Sc<sub>5</sub>Co<sub>6</sub>Al (Cmmm, orthorhombic)
functional: r²SCAN
average volume per atom: 14.7 Å³/atom

La<sub>5</sub>Ru<sub>3</sub>Al<sub>2</sub> (I2<sub>1</sub>3, cubic)
functional: r²SCAN
D(E<sub>F</sub>): 0.64 per eV per atom

C<sub>4</sub>H<sub>4</sub>N<sub>4</sub>O (P2<sub>1</sub>/c, monoclinic)
functional: r²SCAN+rVV10 shifted to the HSE06 gap
refractive index at 589 nm for light polarized at 10° to a: 1.54
refractive index at 589 nm for light polarized along b: 1.68
589 nm refractive index for polarization 27° off the c-axis: 1.75

Mg<sub>6</sub>Pd<sub>16</sub>Si<sub>7</sub> (Fm-3m, cubic)
functional: r²SCAN
Pd 4d partial density of states at the Fermi level per eV per Pd atom: 0.31
Si 3p partial density of states at the Fermi level per eV per Si atom: 0.62

Ni5(PO4)4 (P-1)
functional: HSE
theoretical E<sub>gap</sub>: 1.28 eV

MoFeP (Pnma)
functional: r²SCAN
largest local spin moment inside an integration sphere: 0.44 μ_B
mean spin-splitting energy over the uppermost 1 eV of the occupied bands: 0.036 eV
average spin splitting in the lowest 1 eV of unoccupied states: 0.038 eV
maximum spin polarisation of the current: 18 %
relative energy of the lowest-lying non-altermagnetic spin structure (lowest altermagnet taken as zero): 3.4 meV per magnetic atom

Ca3AuO (Pm-3m)
functional: r²SCAN
average volume per atom: 21.3 Å³/atom

RbNaCN<sub>2</sub> (P2/c, monoclinic)
functional: HSE
theoretical E<sub>g</sub> (direct): 4.45 eV
theoretical band gap with SOC: 4.19 eV

Hf<sub>2</sub>RuPt (Cmcm, orthorhombic)
functional: r²SCAN
D(E<sub>F</sub>): 0.28 per eV per atom

LiMnBr<sub>3</sub> (P2<sub>1</sub>/m, monoclinic)
functional: HSE
theoretical E<sub>gap</sub>: 4.68 eV

Fr2EuF4 (I4/mmm)
functional: r²SCAN
reflectivity (450 nm): 5 %
reflectivity (550 nm): 6 %
reflectivity (633 nm): 5 %
reflectivity (650 nm): 5 %

VWN (P4/nmm, tetragonal)
functional: r²SCAN
V 3d orbital occupancy per atom: 3.6
occupied V 3d band centre relative to E<sub>F</sub>: -2.82 eV
W 5d orbital occupancy per atom: 4.8
occupied W 5d band centre relative to E<sub>F</sub>: -2.69 eV
N 2p orbital occupancy per atom: 4.1
occupied N 2p band centre relative to E<sub>F</sub>: -5.71 eV

MnPt<sub>5</sub> (C2/m, monoclinic)
functional: r²SCAN
unsigned on-site spin magnetic moment (Mn, w/ SOC): 4.08 μ_B

Ba<sub>3</sub>Zn<sub>2</sub>Ga<sub>3</sub> (C2/m, monoclinic)
functional: r²SCAN
position of the reflectivity dip: 440 nm
R at the reflectance dip: 37 %

Ti6MnCu (I4/mmm)
functional: r²SCAN
manganese electric field gradient (V<sub>zz</sub>): -3.58 ×10²¹ V/m²
quadrupole asymmetry parameter for manganese: 0.00
modulus of the manganese nuclear quadrupole coupling e²Qq/h: 28.5 MHz
highest Mn NQR frequency: 8.56 MHz
copper electric field gradient (V<sub>zz</sub>): -0.61 ×10²¹ V/m²
quadrupole asymmetry parameter for copper: 0.00

monoclinic Sr₂CrRuO₆ (#12), Mössbauer hyperfine parameters of 99Ru
functional: r²SCAN
Ru isomer shift δ (vs. Ru metal): -0.01 mm/s
quadrupole coupling eQV_zz at the Ru site: -0.02 mm/s
ruthenium electric field gradient (V<sub>zz</sub>): -0.21 ×10²¹ V/m²
quadrupole asymmetry parameter for ruthenium: 0.42

Sc<sub>7</sub>Au<sub>3</sub>N<sub>2</sub> (Cmmm, orthorhombic)
functional: r²SCAN
bulk modulus B: 124 GPa

Cu<sub>2</sub>Al<sub>2</sub>Te<sub>3</sub>Se (C2, monoclinic)
functional: r²SCAN with spin–orbit coupling
energy separation between the VBM and the split-off band: 0.39 eV
SOC-induced valence-band spin splitting: 2 meV
valence-band spin-splitting coefficient α: 0.22 eV Å
spin-splitting energy ΔE (CB): 2 meV
spin-splitting coefficient α<sub>CB</sub>: 0.19 eV Å

Yb2Cr2C3 (C2/m)
functional: r²SCAN
ρλ product along the least favorable axis: 82.7 ×10⁻¹⁶ Ω m²

BaIrBi<sub>3</sub> (Pmn2<sub>1</sub>, orthorhombic)
functional: r²SCAN+rVV10
Bi 6p orbital occupancy per atom: 3.5
occupied Bi 6p band centre relative to E<sub>F</sub>: -2.94 eV

Sc<sub>3</sub>Pd<sub>2</sub>Ag (P4/mmm, tetragonal)
functional: r²SCAN
Sc 3d partial density of states at the Fermi level per eV per Sc atom: 0.78
Pd 4d partial density of states at the Fermi level per eV per Pd atom: 0.18
Ag 4d partial density of states at the Fermi level per eV per Ag atom: 0.074

RbCeBr<sub>5</sub> (C2/c, monoclinic)
functional: r²SCAN+rVV10
electron DOS effective mass: 46 m_0
electron effective density of states (Nc) at 300 K: 7.9e+21 cm^-3
CB1–CB2 separation: 0.00 eV
effective mass of a hole (m*<sub>h</sub>): 5.1 m_0
effective hole mass for density of states calculations: 9.2 m_0
VB effective density of states at 300 K: 7e+20 cm^-3

TaMo<sub>2</sub>Cr (P4mm, tetragonal)
functional: r²SCAN
CIELAB lightness L*: 81
CIELAB a*: 0.00
b* value: -1
C* (CIELAB color): 1

Au3GaBi2 (Imm2)
functional: r²SCAN
spectral extent of optical hyperbolicity: 0.00 eV
average interband ε₂ between 800 and 2500 nm: 56

Mg<sub>3</sub>AsN (P4/mbm, tetragonal)
functional: r²SCAN
E<sub>hull</sub>: 0.0 meV/atom
E<sub>coh</sub> per atom: 3.45 eV per atom
density ρ: 3.61 g/cm^3

Li2NpO4 (Imma)
functional: r²SCAN
minimum Np–O interatomic distance: 1.88 angstrom
minimum Li–O interatomic distance: 1.97 angstrom

Rb<sub>3</sub>CeU<sub>2</sub>Se<sub>6</sub> (C2/m, monoclinic)
functional: r²SCAN+rVV10
VB effective density of states at 300 K: 3.7e+20 cm^-3
VB1–VB2 splitting in the spin channel of the VBM: 0.00 eV
depth of the opposite-spin valence-band top below the VBM: 2.19 eV

RaPoO<sub>3</sub> (P2<sub>1</sub>/m, monoclinic)
functional: r²SCAN+rVV10
energy separation ΔE to the next valence band: 0.00 eV

YbRhAl (Pnma, orthorhombic)
functional: r²SCAN
real relative permittivity (n² − k²) at 633 nm: -3.9
optical dielectric constant (imaginary part, 633 nm): 17

Mg<sub>4</sub>NiGa (I4/mcm, tetragonal)
functional: r²SCAN
ρλ product along the least favorable axis: 14.4 ×10⁻¹⁶ Ω m²

CuCdBr<sub>4</sub> (P2<sub>1</sub>/c, monoclinic)
functional: r²SCAN+rVV10
effective hole mass for density of states calculations: 3.6 m_0
VB effective density of states at 300 K: 1.7e+20 cm^-3
VB1–VB2 splitting in the spin channel of the VBM: 0.00 eV

FrCuPuSe<sub>3</sub> (Cmcm, orthorhombic)
functional: r²SCAN+rVV10
average volume per atom: 29.5 Å³/atom